Computed values

DD-PBE0 predicts that an H at an O vacancy site in amorphous Ga Zn oxide with Ga and Zn in the atomic ratio 1:5 (Fermi level at the conduction-band minimum, relative to ½O₂ and ½H₂) (remark: a learned potential made the glass; not checked against measurements) has a σ of the defect formation energy E^f over all sampled sites for q = +1 of 0.43 eV. PBE0-D3(BJ) on r2SCAN+rVV10 geometries gives one Kr atom in a-SiC:H (42 at.% H, Si₄₀C₄₄H₆₀) (most stable location in one simulation box, center-to-nearest-atom distance in undisturbed glass: 2.27 Å, shortest contact: Kr···H 2.40 Å) (remark: not checked against measurements; the glass is a bond-switching model) an E(host + dissolved gas) − E(host) − E(free gas) of 0.15 eV. DFT-PBEsol predicts that In-doped wurtzite GaN with In on 4.17% of cation sites (no applied stress, one SQS realization with cell contents Ga₄₆In₂N₄₈) (remark: not checked against measurements) has a longitudinal acoustic velocity along c (open circuit) of 7.83 km/s. DFT-r2SCAN gives O-site vacancy in 1:2 In:Zn amorphous oxide (cation atomic ratio) (simulation cell of 156 atoms, sample ID 5, Fermi level at the conduction band bottom, energies vs. ½O₂) (remark: a learned potential made the glass; not checked against measurements; the neutral vacancy may ionise in a larger cell) a lowest defect formation energy over all sites, charge state 0 of 2.49 eV. harmonic transition-state theory on r2SCAN+rVV10//rev-vdW-DF2 gives the decomposition step of surface-bound cyclic CH₂CH₂CH₂CHCH to cyclic CH₂CH₂CHCHCH plus adsorbed H on Al/Ir-terminated IrAl(110) (remark: the same calculation in rev-vdW-DF2 missed its lab check on barriers) a log10 k_fwd (s⁻¹) at 200 °C of 5.8, a log10 k_fwd (s⁻¹) at 300 °C of 7.2, a log10 k_fwd (s⁻¹) at 400 °C of 8.1, a 300 °C reverse rate constant per site at unit coverages, log10(k/s⁻¹) of 4.6 and a log10 of the reaction probability per incident gas molecule at 300 °C of 0.0. r2SCAN+rVV10 predicts that the reaction Ru(dmpd)2 → C14H21Ru* + H* (by C-H scission; Ru(dmpd)2 = bis(2,4-dimethylpentadienyl)ruthenium) at a full inhibitor layer of acetylacetone (enol) (bound by Hacac → C5H7O2* + ½ H2; 2.5 per nm²), less one molecule per cell, on clean Ru(0001) surface (1.57 nm² periodic slab model) has a Bader net atomic charge of the reacting Ru at the saddle point of 0.10 e, a Bader net atomic charge of the reacting C at the saddle point of -0.32 e and a Bader net atomic charge of the reacting H at the saddle point of -0.04 e. HSE06 (relaxed in HSE06) gives a substitutional nitrogen impurity (N_O) in an amorphous oxide of Ga and Zn in the atomic ratio 5:1 (for E_F at the conduction band minimum and ½N₂ and ½O₂ reservoirs, at the oxygen site formerly bound to gallium at 1.81 and 1.84 Å and zinc at 2.08 Å) (remark: a learned potential made the glass; not checked against measurements, and a related check on crystals missed; one site in one model) an E_f (q = +1) of 6.55 eV, an E_f (q = 0) of 4.72 eV and an E_f (q = -1) of 3.21 eV. DFT-r2SCAN gives an O atom (bonded to 1 In and 3 Zn; 3.57 Å from the defect) at an O vacancy (charge +2; the missing O was bonded to 1 In, 1 Ga and 2 Zn; nearest metals Zn at 1.7 Å, In at 2.3 Å, Ga at 2.5 Å, Zn at 3.1 Å and Zn at 3.3 Å) in amorphous InGaZnO_x (In/Ga/Zn molar ratio 1/1/2) (remark: not checked against measurements; a learned potential made the glass; includes a lasting rearrangement of the glass; without the cell's charged background, about 0.2 eV higher per unit of positive charge; with the core hole its sign may differ) an initial-state O 1s core-level binding energy shift relative to the O average in the defect-free film of -0.33 eV and an initial-state oxygen 1s core-electron binding energy minus that of the same atom without the defect of -0.18 eV. LDA on r2SCAN+rVV10 geometries predicts that the 180° domain wall on (11-20) in R3c LiNb0.636Ta0.364O3 (the Y wall, one random arrangement of 220 sites) (remark: not checked against measurements) has a DW energy of 96 mJ/m² and an average domain wall migration barrier per unit area for a one-step advance of a flat wall of 28 mJ/m². HSE06 on r2SCAN geometries predicts that a Ga atom (bonded to 4 O; 3.56 Å from the defect) at an O vacancy holding one H (charge -1; as H on metal; the missing O was bonded to 2 In and 1 Ga; nearest metals In at 2.0 Å, In at 2.3 Å, Ga at 2.4 Å, Ga at 3.0 Å and Zn at 3.5 Å) in amorphous InGaZnO_x (In/Ga/Zn molar ratio 3/1/2) (remark: such values missed their lab check; a learned potential made the glass; metals trap two of the electrons, and in HSE06 such forms are almost never as stable as charge +1) has a C_Q(⁷¹Ga) of 23.1 MHz. LAK + Landauer transport predicts that the Σ79 (10 7 3)[-111] symmetric tilt grain boundary in bcc Mo (remark: the same calculation in r2SCAN missed its lab check) has a Sharvin-corrected specific resistance of 0.819 fΩ m², an average probability of electron reflection of 48.3 % and a Landauer conductance per unit area of 0.5899 ×10¹⁵ S/m². DFT-r2SCAN predicts that In on Y's site in rhombohedral YOF (space group R-3m) has a shortest In–O separation, defect charge 0 of 2.13 angstrom, an off-center displacement of In (charge state 0) of 0.07 angstrom, a shortest In–O separation, defect charge -2 of 2.47 angstrom and an off-center displacement of In (charge state -2) of 0.02 angstrom. DFT-PBEsol predicts that the [11̄0] step on the (110) surface of WSi₂ (C11b structure, unreconstructed, one layer high, from the vicinal (3 3 -2) surface with terraces 11.7 Å wide, second lowest-energy edge termination in PBEsol at midway chemical potentials, whose least coordinated atom is Si with 5 neighbours, stoichiometric) (remark: such dipoles came out smaller than the few measured ones) has a step-edge dipole p_step per unit cell along the step (positive if the work function drops) of -0.226 D. PBEsol (partly with r2SCAN force constants) + T-matrix and Boltzmann transport predicts that a substitutional Ta impurity at the Si site in beta-Si₃N₄ (charge state +1, free-carrier scattering neglected, defect concentration 1 × 10²⁰ cm⁻³, directionally averaged) (remark: the same calculation in r2SCAN missed its lab check on dopants that give free carriers; the defect's scattering is probably a little low; this method makes the pure crystal's conductivity far too high) has a κ_lat(200 K) of 62.0 W m⁻¹ K⁻¹, a κ_lat(400 K) of 42.7 W m⁻¹ K⁻¹ and a κ_lat(600 K) of 32.4 W m⁻¹ K⁻¹. PBEsol on HSE06 geometries gives a Nb interstitial in diamond cubic Si (space group Fd3̄m, #227) (charge +2, spin 3/2, about Td symmetry, nucleus: Nb with 10 Si at 2.49 to 2.79 Å, part of the defect and with the most spin) (remark: not checked against measurements; sensitive to the k-mesh) a C_Q(⁹³Nb) of 0.00 MHz. DFT-r2SCAN predicts that a near-interface C dangling bond with three Si back-bonds at Al₂O₃/4H-SiC(0001) (0.9 Å into the 4H-SiC from interface 2, the C face, (000-1), of 4H-SiC against Al2O3, total charge +1, reaction: among the atoms of C-H + H in a bond of the channel, a step that breaks C-Si, C-H and Al-H and forms C-H and C-Al) (remark: one path at one site in one model; a more direct path may be much lower; the products have a lower arrangement; the same calculation in HSE06 missed its lab check) has a reverse reaction barrier of 0.53 eV. ωB97M-V/SMD//B3LYP-D4 gives the HF/H₃O⁺ pathway for Si–O cleavage of the SiO_xN_y model cluster Si(NHSiH₃)₂(OH)-OSiH₃ in water (3 additional explicit water molecules, 1 M preassociated etchant, associative pathway) (remark: this method missed its lab check) a G_rel of the reactant complex (RC) at 25 °C, with the infinitely separated reactants set to zero of 14.2 kJ mol⁻¹, an activation free energy ΔG‡ from the isolated reactants to TS1 at 25 °C (H transfer with formation of the Si-F bond) of 27.7 kJ mol⁻¹, a Gibbs free energy at 25 °C of adduct intermediate Int1 referenced to the infinitely separated reactants of -18.9 kJ mol⁻¹, a relative Gibbs energy of TS2 (hydrogen transfer, 25 °C, separated reactants as zero) of -1.3 kJ mol⁻¹, a free energy of intermediate 2 (an adduct) with respect to the isolated reactants at 25 °C of -33.5 kJ mol⁻¹ and a Gibbs energy of the third activated complex (Si-O bond forming) minus the summed Gibbs energies of the individual reactants at 25 °C of -14.1 kJ mol⁻¹. RPBE//rev-vdW-DF2 predicts that the reaction MoCp(NH)* + H* → Mo(NH)* + CpH* on Mo/N-terminated β-Mo2N(001) (remark: this method puts whole depositions too far uphill; the program warned about an electronic state) has a ΔE of reaction with adsorbates at infinite separation of 1.58 eV. HISS predicts that N on O's site in amorphous In-Ga oxide (In:Ga = 1:1) (at an O site originally bonded to Ga at 1.89 Å, Ga at 1.92 Å, In at 2.16 Å, Ga at 2.20 Å) (remark: a learned potential made the glass; not checked against measurements, and a related check on crystals missed; a single hole may be bound too weakly; one site in one model; includes a lasting rearrangement of the glass) has a transition level ε(+1/0) measured down from the CBM of 1.26 eV and a transition level ε(+1/0) measured from the VBM of 2.53 eV. DFT-HSE06 predicts that H interstitial in amorphous In-Zn-O (In:Zn = 1:1) (simulation cell of 162 atoms, sample ID 3, Fermi level at the conduction band bottom, energies vs. ½H₂) (remark: a learned potential made the glass; the activation energy is too high, to judge by measurements) has a combined formation (lowest) and long-range migration energy, E_f + E_b, in the +1 charge state of -0.23 eV. HSE06-D3(BJ)//r2SCAN+rVV10 predicts that the reaction Al* + 3 F* + 2 NH3(g) → Al vacancy + AlF3(NH3)2(g) at a top Al atom (originally bonded to 4 F and 2 O) on non-crystalline AlOF (rebuilt surface, 1.39 nm² simulation cell) (remark: not checked against measurements; one site of one small amorphous model) has an energy of the overall reaction per atom removed of 2.56 eV. optB88-vdW//rev-vdW-DF2 gives the reaction 56/9 Al3Sc(s) + Sc(Me-amd)Cp2(g) → 14/3 Al4C3(s) + 47/9 ScH2(s) + 2 ScN(s) + 77/18 H2(g) (Me-amd: N,N'-dimethylacetamidinate) (remark: this method missed its lab check, putting depositions too far uphill) a ΔE_el for the reaction of -13.52 eV, a reaction free energy ΔG(T = 200 °C, p_i = 1 bar for each gas) of -15.96 eV, a reaction free energy ΔG(T = 300 °C, p_i = 1 bar for each gas) of -16.01 eV and a reaction free energy ΔG(T = 400 °C, p_i = 1 bar for each gas) of -16.07 eV. LAK predicts that Pt₅MgAs (space group P4/mmm, #123) (relaxed using the r2SCAN functional) has a (ρ₀λ)_a, constant mean free path of 16.0 ×10⁻¹⁶ Ω m², a ρ₀λ product along c (constant mean free path approximation) of 18.0 ×10⁻¹⁶ Ω m² and a ρλ (constant λ, from direction-averaged σ) of 16.6 ×10⁻¹⁶ Ω m². DFT-r2SCAN predicts that O interstitial in amorphous In-Ga-O (In:Ga = 1:5) (charge -2, as an oxide ion, with O bonded to Ga at 1.91 Å, Ga at 1.91 Å, In at 2.04 Å) (remark: a learned potential made the glass) has a highest harmonic LVM wavenumber of the defect in a rigid host of 673 cm⁻¹ and a Bader charge q_Bader of that O of -1.30 e.